Computed values

crystal & symmetry & case & functional & remark & result \\
\hline
α-Al2O3 & R-3c & Zn on Al's site next to interstitial Cu, charge +1, spin 1/2, about C1 symmetry, nucleus: Cu with 6 O at 1.95 to 2.09 Å, 1 Zn at 2.18 Å and 1 Al at 2.28 Å, part of the defect and with the most spin & DD-PBE0 on HSE06 geometries & transition-metal guests' couplings missed their lab check; much of the isotropic part may be the PAW potential's error; the orbital term is left out, and may be large & ⁶³Cu isotropic hyperfine constant -299 MHz \\
(001)-stacked superlattice of perovskite-structured SrZrO3 and BaZrO3 & - & 1 cation layers alternating with 1, no applied stress, P21/m space group & r2SCAN+rVV10 & not checked against measurements; its symmetry isn't settled & maximum displacement of oxygen atoms from their ideal sites 0.42 angstrom \\
HfSiO4 & I41/amd & F on O's site next to F on O's site, charge +1, spin 1/2, about C2 symmetry, nucleus: F with 1 Si at 1.79 Å and 2 Hf at 2.22 to 2.35 Å, part of the defect, 1.79 Å from the atom with the most spin, mean of 2 alike & PBEsol on HSE06 geometries & this charge is never the stable one & spin density integrated over the atom's Voronoi cell 0.111 electrons \\
octafluorocyclobutane adsorbed on Ge(100)-(2×1), with one H on each dimer atom & - & not dissociated, surface concentration 0.78E14 cm-2 & r2SCAN+rVV10 & - & energy cost of deforming the surface to its adsorbed geometry 0.01 eV; adsorbate distortion energy 0.01 eV; interaction term of the adsorption energy, with adsorbate and surface in their deformed geometries -0.33 eV; ΔEc,nl on adsorption (nonlocal dispersion term) -0.27 eV \\
aqueous-phase scission of the Si-C linkage by HF2⁻ in the Si(OH)3-CH3 cluster representing an organosilicate low-κ dielectric & - & 1 M etchant, 2 more waters treated explicitly, associative channel & r2SCAN-D4/SMD//B3LYP-D4 & this method missed its lab check; the change with temperature is unreliable & log10 of the per-bond transition state theory rate in s⁻¹ at 80 °C in 1 M etchant -9.0 \\
amorphous In-Ga oxide (In:Ga = 1:1) & - & O atom (neighbours In at 2.15 Å (which has 5 O), In at 2.15 Å (6 O), In at 2.15 Å (5 O)), defect-free, quenched sample 6, 1 eV broadening, energy scale calibrated to ZnO's measured peak & r2SCAN with half a core hole & such values missed their lab check; a learned potential made the glass & O K-edge onset energy (σ = 0.25 Mb) 531.50 eV; centre of gravity of the oxygen K-edge X-ray absorption spectrum over 528–548 eV 537.99 eV; position of the 1st of 3 absorption peaks at the O K edge 533.4 eV; O K-edge absorption peak energy (2nd of 3 peaks) 536.3 eV; O K-edge XANES peak position (peak 3 of 3) 538.5 eV \\
iridium & No. 225 & cleavage along a (111) plane doped with Fe at Ir sites, iron sheet concentration 3.91/nm², equivalent to 1 in every 4 primitive planar cells, neutral supercell, split at an interlayer distance of 2.22 Å & DFT-r2SCAN & - & normal traction Tn at rigid opening δ = 0.25 Å 35.8 GPa; normal traction Tn at rigid opening δ = 0.45 Å 41.7 GPa; normal traction Tn at rigid opening δ = 0.65 Å 38.8 GPa; normal traction Tn at rigid opening δ = 0.9 Å 31.0 GPa; normal traction Tn at rigid opening δ = 1.4 Å 16.0 GPa; normal traction Tn at rigid opening δ = 2.2 Å 4.57 GPa \\
the gas-phase ligand exchange Pt(CH2CHCH2)2 + AlH3 → PtH(CH2CHCH2) + AlH2(CH2CHCH2) & - & - & transition-state theory with Eckart tunneling on PW6B95-D3(BJ)//ωB97X-D3(BJ) & not checked against measurements; in ωB97M-V at 300 °C it's limited by the products' separation, so only an upper bound; a lower saddle may exist; overstated, as the saddle lies below the reactants; the pair may be trapped as a complex & decadic logarithm of the reaction rate constant in cm³ per molecule per second at 100 °C in the high-pressure limit -17.3; decadic logarithm of the reaction rate constant in cm³ per molecule per second at 200 °C in the high-pressure limit -15.0; decadic logarithm of the reaction rate constant in cm³ per molecule per second at 300 °C in the high-pressure limit -13.5; decadic logarithm of the reaction rate constant in cm³ per molecule per second at 400 °C in the high-pressure limit -12.4 \\
a-In–Ga–Zn–O with cation ratio In:Ga:Zn = 1:1:2 & - & O atom (neighbours Zn at 1.87 Å (which has 3 O), Zn at 1.96 Å (4 O), Zn at 1.97 Å (5 O), In at 2.26 Å (5 O); 2.96 Å from the defect) at an O vacancy (charge +2; the missing O was bonded to 1 Ga and 2 Zn; nearest metals Zn at 2.4 Å, Zn at 2.5 Å, Ga at 3.0 Å, Zn at 3.1 Å and Ga at 3.3 Å) & DFT-r2SCAN & such values missed their lab check; a learned potential made the glass & C_Q (e²qQ/h) of ¹⁷O 2.41 MHz; EFG asymmetry parameter η 0.58 \\
a single Al adatom on Cu(100) under 1.5% of biaxial tension & - & - & transition-state theory on PBEsol with r2SCAN+rVV10's prefactor & not checked against measurements; the prefactor is assumed, and may be tenfold off & Γex per path for adatom exchange with a surface atom at 25 °C 180 s⁻¹; Γex per path for adatom exchange with a surface atom at 100 °C 23000 s⁻¹; Γex per path for adatom exchange with a surface atom at 250 °C 6.1e+06 s⁻¹; Γex per path for adatom exchange with a surface atom at 400 °C 1.3e+08 s⁻¹ \\
H interstitial close to the Si(001)/SiO2 interface & - & 1.2 Å into Si from interface 1, 2 Si bonds at q = +1, 1 Si bonds at q = -1 & TASK & one site in one model; the same calculation in HSE06 missed its lab check & Fermi energy relative to the Si VBM at which charge states +1 and -1 are equally stable 0.51 eV \\
beta-gallia & - & bromine incorporated on the oxygen sublattice (Br_O), charge +2, spin 1/2, on the O site with 3 Ga at a mean 1.91 Å, about C1 symmetry, nucleus: Br with 3 Ga at 2.48 to 2.64 Å and 2 O at 2.51 to 2.81 Å, part of the defect, 2.51 Å from the atom with the most spin & r2SCAN on HSE06 geometries & this charge is never the stable one; the isotropic part lacks core polarization; in a test radical the isotropic part was over 25% off the all-electron value & ⁷⁹Br Fermi contact coupling 389 MHz; anisotropic ⁷⁹Br hyperfine constant b (A∥ = a + 2b) 247 MHz \\